Simulation summary

Formula  Symmetry  Case  Method  Calculated smallest direct gap [eV]  lab value
rhombohedral Na2TlInF6  R3  -  CAM-B3LYP  8.441  -
trigonal SnBi4S7  P-3m1  uniaxially strained by -1.2% along [11-20]  r2SCAN+rVV10  0.854  -
monoclinic Cs4AuCuAs2  C2/m  P = 2 GPa  DD-r2SCANH  1.915  -
orthorhombic zinc metatitanate (ZnTiO3)  Cmc2_1  uniaxial [010] strain of +3%, laterally clamped  PBEsol  2.537  unstrained ZnTiO3 (R-3): band gap 3.1 eV
rhombohedral CdIn4P4Se  R3m  +3.6% [1-100]/[11-20] shear strain  evGW0@r2SCAN  1.152  -
orthorhombic Cs2CdS2  Ibam  (010) plane strained biaxially by +0.8%  r2SCAN50  5.670  -
MgCu2S2  R-3m  -  HSE12s  2.197  -
cubic Na3TeH  Pm-3m  -  LDA  2.906  -